We ran PBEsol+DMFT on a neutral C vacancy defect (site 1 of 3) in Hf4NbC5 in C2/m (30-atom host supercell) and found that its largest persistent d-electron local moment in the paramagnet is 0.072 Bohr magnetons and its largest instantaneous d-electron local moment is 1.649 Bohr magnetons.
We ran rVV10 on Ag substituting for Hg in Ca2HgI4 in R-3m (1 in 4) and found that its mean dopant–neighbour distance over the 6 closest atoms is 3.335 Å and its volumetric strain based on volume per atom is 1.191 %.
When FeCoPtNi(100) in I-4m2 (t_film = 5.5 Å) is calculated with PBEsol+DMFT, the largest persistent d-electron local moment in the paramagnet is 2.838 Bohr magnetons and the largest instantaneous d-electron local moment is 2.954 Bohr magnetons.
When BaPd2Al5(010) in Immm (t_film = 18.3 Å) is calculated with HISS (remark: doubtful: it includes the strain energy of another functional's geometry), the surface energy γ is 1.15 J m⁻².
When a neutral Ru vacancy (site 2 of 7) in Ti3Ta2Nb2Ru7 in Pm (28-atom cell) is calculated with PBEsol, the average DOS within approximately ±0.4 eV of the Fermi level is 0.632 states/eV per atom.
We ran r²SCAN+D3(BJ) on P incorporated on the Se sublattice (next to 3 Ge) in SnGeS2Se2 in P3m1 (substituted fraction x = 1/8) and found that its M_tot per cell is 1 Bohr magnetons and its max. atomic spin moment m_s is 0.396 Bohr magnetons.
We ran r²SCAN+D4+SOC on Ag4CuAl3(110) in P2/m (t_film = 4.9 Å) (remark: doubtful: it includes the strain energy of another functional's geometry) and found that its surface energy γ is 0.97 J m⁻².
We ran LDA on a neutral Nb vacancy defect in Nb2V3Al in R-3m (24-atom host supercell) and found that its average DOS within approximately ±0.4 eV of the Fermi level is 1.111 states/eV per atom.
We ran r²SCAN+SOC on the (100) surface of LaRhPdP2 in P4/nmm (6.3 Å film) and found that its surface energy γ is 1.26 J m⁻².
We ran r²SCAN on Te incorporated on the Sb sublattice (site 5 of 7) in In2Ga5Sb7 in P1 (substituted fraction x = 1/14) and found that its cell parameter a is 4.454 Å, its unit-cell parameter b is 7.699 Å, its c lattice constant is 13.31 Å, its mean dopant–neighbour distance over the 4 closest atoms is 2.783 Å and its volumetric strain based on volume per atom is 1.621 %.
When Ni3Sn2Sb(100) in Cmcm (t_film = 17.7 Å) is calculated with HISS, the workfunction is 4.72 eV.
When Pt2CuAl in Pmmm is calculated with HSEsol, the calculated band gap is 0.00 eV.
When the (110) surface of TiNiAl2 in P4/mmm (4.0 Å film) is calculated with r²SCAN, the magnetic moment is 0.22 μB/atom.
When Hf2ZrTiN4 in R-3m is calculated with PBEsol+DMFT, the calculated band gap is 0.00 eV.
We ran LDA on Co11Pb5 in Pm-3m and found that its orbital part of the moment on the most strongly magnetic element is 0.107 Bohr magnetons.
When a neutral La vacancy defect (next to 1 La, 12 Rh and 3 Sr) in SrLa3Rh8 in R3m (36-atom simulation cell, with respect to the elemental phases) is calculated with SevenNet-0 (machine-learned potential), the formation energy E_f is 2.41 eV.